First-principles data

When a full inhibitor layer of methanesulfonic acid (bound by MeSO3H + NH2* → CH3SO3* + NH3) on a-Si3N4 slab terminated by NH2 (4.3 nm⁻²) and NH (4.3 nm⁻²) (1.16 nm² slab cell, inhibitor loading 3.4 molecules/nm²) is calculated with rev-vdW-DF2//r2SCAN+rVV10 (remark: r2SCAN+rVV10 missed its lab check on layers' densities and losses; one patch of a glass that a learned potential made; the slab has a lower form), the average reaction energy per molecule is -0.87 eV and the reaction energy for refilling the vacancy left by the most weakly bound molecule is -0.75 eV. When a full inhibitor layer of 1,2-ethanedithiol (bound by ethanedithiol + OH* → C2H5S2* + H2O) on a-Al2O3 with an OH site density of 7.2 sites/nm² (1.11 nm² slab cell, inhibitor loading 2.7 molecules/nm²) is calculated with rev-vdW-DF2//r2SCAN+rVV10 (remark: r2SCAN+rVV10 missed its lab check on layers' densities and losses; one patch of a glass that a learned potential made; the full layer is unfavourable at 200 °C and 100 Pa; the slab has a lower form), the average reaction energy per molecule is -0.12 eV and the reaction energy for refilling the vacancy left by the most weakly bound molecule is 0.12 eV.